DFT results

Calculations on Ac2BiN (actinium bismuth nitride) (No. 129) with r2SCAN+rVV10 yield an electrons per atom (filled shells, Ac 6d) of 1.6, a band centre from the valence band top (filled shells, Ac 6d) of -2.35 eV, an electrons per atom (filled shells, Ac 5f) of 0.4, a band centre from the valence band top (filled shells, Ac 5f) of -2.37 eV, an electrons per atom (filled shells, Bi 6s) of 1.6 and a band centre from the valence band top (filled shells, Bi 6s) of -9.92 eV.